DFT results

| crystal | system | method | remark | result |
|---|---|---|---|---|
| amorphous 1:2:1 indium-gallium-zinc oxide | O atom (bonded to 2 Ga and 2 Zn; 3.03 Å from the defect) at an O vacancy holding one H (charge +1; as H on metal; the missing O was bonded to 2 Ga and 1 Zn; nearest metals Ga at 1.6 Å, Zn at 2.6 Å, Ga at 2.7 Å, Ga at 2.9 Å and Ga at 3.1 Å) | DFT (r2SCAN) | such values missed their lab check; a learned potential made the glass | NQCC C_Q for ¹⁷O 3.79 MHz; electric-field-gradient (EFG) asymmetry η 0.73 |
| amorphous 3:2:1 indium-gallium-zinc oxide | O atom (bonded to 2 In and 2 Ga; 2.36 Å from the defect) at interstitial H (charge +1; as a hydroxyl; nearest metals Ga at 2.4 Å, In at 2.6 Å, Ga at 2.7 Å, Ga at 2.7 Å and In at 3.2 Å) | DFT (r2SCAN) | such values missed their lab check; a learned potential made the glass | NQCC C_Q for ¹⁷O -2.01 MHz; electric-field-gradient (EFG) asymmetry η 0.66 |
| indium zinc oxide (amorphous, 1 In per 3 Zn) | O atom (bonded to 4 Zn at 1.96 to 2.08 Å), defect-free, quenched sample 6 | r2SCAN with semicore states | such values missed their lab check; a learned potential made the glass | NQCC C_Q for ¹⁷O 1.92 MHz |
| amorphous In-Ga oxide (In:Ga = 2:1) | O atom (bonded to 3 In; 2.39 Å from the defect) at interstitial H (charge -1; as H on metal; nearest metals In at 1.8 Å, In at 1.8 Å, Ga at 3.0 Å, Ga at 3.1 Å and In at 3.3 Å) | LAK on r2SCAN geometries | such values missed their lab check; a learned potential made the glass; usually not the lowest form at this charge | NQCC C_Q for ¹⁷O 5.82 MHz |